## Ni2Si (Pnma), tantalum interstitial
RPBE on r2SCAN geometries results
remark: not checked against measurements; the whole cell distorts, so it may depend on the cell's size; it pushes an atom of Ni off its site
Ta defect formation energy (reference: elemental bulk Ta): 3.31 eV

## 4H-SiC (P63mc), B on C's site next to S on C's site, in its lowest form at each charge
r2SCAN results
remark: its two charges lie on unlike sites or axes; not checked against measurements
charge-state transition level (1+/0) referenced to the VBM: 2.36 eV
pressure dependence of the (+1/0) level above EV, d(ET − EV)/dP: 4 meV/GPa
pressure coefficient of EC − ε(+1/0): -2 meV/GPa

## cubic Y2O3, diffusion of interstitial tungsten, path: the lowest for long-range travel, charge +2
HSE06 results
remark: the supercell may bias an open shell's anisotropy; not checked against measurements
rate of change of the diffusion barrier with equibiaxial tensile strain in the (001) plane, lowest value over orientations: -143 meV/%
strain derivative of the migration barrier for biaxial strain in the (001) plane (tensile positive), maximum over orientations: 31 meV/%
min. dE_m/dε over orientations (uniaxial stress ∥ [110], tensile ε > 0): -126 meV/%
highest change in migration barrier per unit tensile strain over all orientations, uniaxial stress along [110]: 92 meV/%

## sixfold-coordinated site on the α-AlF3 (01-12) surface, ligand transfer F* + AlCl(CH3)2 → CH3* + AlFCl(CH3), which hands CH3 to a top Al atom (originally bonded to 6 F; already with 2 CH3 in place of as many F), periodic surface cell, 1.92 nm² in area
ωB97M-V//r2SCAN+rVV10 results
remark: not checked against measurements
E_ads before reaction (negative = bound): -2.06 eV